amorphous InGaZnO4 of low density (4.75 g/cm³), In atom (bonded to 4 O; 3.24 Å from the defect) at interstitial H (charge -1; as H on metal; nearest metals Zn at 1.6 Å, In at 2.1 Å, Zn at 2.1 Å, Ga at 3.0 Å and In at 3.2 Å) by r²SCAN (remark: not checked against measurements; a learned potential made the glass; usually not the lowest form at this charge; without the cell's charged background, about 0.2 eV higher per unit of positive charge; with the core hole its sign may differ) → initial-state ΔBE(In 1s) vs. the In mean in the defect-free film 0.24 eV, initial-state In 1s core-level binding energy shift relative to the same atom in the defect-free structure -0.24 eV